Compound & Space group & System & experimental value & Method & Remark & Result \\
\hline
stishovite (SiO2) & P42/mnm & (110) surface, 11.9 Å film & SiO2 (phase not stated): mean surface energy = 0.307 J/m² (silica) & DFT (PBEsol) & - & γ$_{surf}$ 1.3 J m⁻² \\
galena (PbS) & Fm-3m & (110) surface, 10.6 Å film & PbS (Fm-3m): ionisation energy = 5 eV (photoemission threshold) & DFT (PBE) & - & E$_{vac}$ − E$_{VBM}$ 4.3 eV \\
tantalum niobium nitride (TaNb$_{2}$N$_{3}$) & R32 & neutral antisite Ta on the Nb sublattice, under -1% of biaxial strain in the (0001) plane, 24-atom cell, from the pure elements & - & DFT (PBEsol) & - & formation enthalpy 0.1 eV \\
gallium aluminum phosphide (Ga$_{3}$AlP$_{4}$) & R3m & Cd on the Al site, 1 in 4 & - & DFT (PBEsol) & - & unit cell dimension a 3.852 Å; unit-cell edge length c 38.08 Å; mean dopant-site bond length (CN = 4) 2.486 Å; relative change in volume per atom 1.046 % \\
In$_{2}$AsSb & P3m1 & Bi on the Sb site (site 1 of 3), 1 in 9 & - & r2SCAN meta-GGA & - & ΔE$_{sub}$ 0.4 eV \\
B2 CoAl & Pm-3m & (110) surface, 10.0 Å film & - & DFT (PBEsol) & - & density of states within about 0.2 eV of the Fermi energy 0.591 states/eV per atom \\
BaPbSn2O6 & Fm-3m & - & - & DFT (PBEsol) & doubtful & hole effective mass m$_{h}$* harmonically averaged over directions 1.131 m₀ \\
LiCaN & Pnma & (010) surface, 7.3 Å film & - & r2SCAN meta-GGA & - & electron affinity (EA) 2.1 eV \\